{"compound": "amorphous InGaZnO4", "system": "reaction Zn-O + NH3 → Zn-NH2 + H-O of one molecule with one Zn-O bond, at one 1.95 Å bond picked for a low transition state and for a low product, with the attacked Zn bonded to 4 O, and the leaving O to 2 Zn, 1 Ga and 1 In at angles of 90°, 104° and 157° to the bond, at the transition state", "method": "r2SCAN+rVV10", "remark": "a learned potential made the glass; other bonds change too; the attacked bond doesn't fully break; a higher saddle may lie on the way", "distance from the attacked Zn to the leaving O [Å]": 2.13, "distance from the attacked Zn to the molecule's N [Å]": 2.19, "distance from the molecule's N to the transferred H [Å]": 2.07, "distance from the leaving O to the transferred H [Å]": 0.98}
{"compound": "amorphous-phase Zn2SiO4", "system": "reaction Zn-O + NH3 → Zn-NH2 + H-O of one molecule with one Zn-O bond, one 2.07-Å bond chosen as typical, the Zn under attack bonded to 4 O, the departing O to 1 Si and 3 Zn at 98°, 113° and 121° to that bond, molecule next to it, not yet reacted", "method": "r2SCAN+rVV10", "remark": "a learned potential made the glass; other bonds change too", "distance from the attacked Zn to the leaving O [Å]": 3.73, "distance from the attacked Zn to the molecule's N [Å]": 2.80, "distance from the molecule's N to the transferred H [Å]": 1.03, "distance from the leaving O to the transferred H [Å]": 3.40}